First-principles data

At the r2SCAN meta-GGA level, interstitial O near the a-Hf$_{0.5}$Zr$_{0.5}$O$_{2}$/a-SiO$_{2}$ interface (4.0 Å into the amorphous Hf0.5Zr0.5O2 from interface 1, bonded to 3 Hf + 1 O at charge +2, bonded to 1 Hf + 1 Si at charge -2) (remark: one site in one model; a metastable level in HSE06; the glass itself may hold the carrier; includes a wider rearrangement of the stack; the defect moves or rebonds away from this site; not converged with the cell's size; its depth differs with its charge; the same calculation in HSE06 missed its lab check) shows a transition level above valence band of amorphous Hf0.5Zr0.5O2 (0/-1) of 0.97 eV.